Computed values

formula, symmetry, case, method, volume per atom [Å3/atom]
Pd7Pb, Fm-3m, at 8 GPa, BEEF-vdW, 15.9